## SbSc5Te4 (I4/m, #87)
HSE06 results
computed energy band gap: 0.0 eV

## Ag2IrO4 (C2/m, #12)
HSE06 results
computed energy band gap: 0.0 eV

## NdCrO4Cl (C2/m)
HSE06 results
remark: 4f levels left out
computed energy band gap: 2.7 eV

## Al3Mn2Si2 (Cm, #8)
HSE06 results
computed energy band gap: 0.0 eV

## Rh3SnTe5 (P2/m)
HSE06 results
computed energy band gap: 0.0 eV

## CaO24P6Ti4 (R-3, #148)
GW (G0W0@r2SCAN) results
computed energy band gap: 5.5 eV

## Fe2HfSi2 (I4/mmm, #139)
r²SCAN results
computed energy band gap: 0.0 eV

## K2Zn3RhF12 (C2/m)
HSE06 results
computed energy band gap: 1.4 eV

## Br12HgLa7 (R-3, #148)
HSE06 results
computed energy band gap: 0.1 eV

## GaGe4Pt3Y2 (P-4m2, #115)
r²SCAN results
computed energy band gap: 0.0 eV

## FLaSe2 (Pm, #6)
HSE06 results
computed energy band gap: 1.3 eV

## AgPtY2 (P21/m, #11)
r²SCAN results
computed energy band gap: 0.0 eV

## HgI8Li6 (Fm-3m, #225)
r2SCAN+rVV10 results
computed energy band gap: 1.3 eV

## KO6Te2 (C2/m, #12)
HSE06 results
computed energy band gap: 2.5 eV

## AlFeNa2O4 (P2/m, #10)
HSE06 results
computed energy band gap: 3.1 eV

## Lu3O24Y13 (C2, #5)
HSE06 results
computed energy band gap: 5.6 eV